Task: estimate the mBEEF result for a neutral Si vacancy (V_Si) (next to 1 C) in GeSi6C in No. 38 (64-atom supercell).
Answer: N(E) within ~0.4 eV of E_F 0.113 states/eV per atom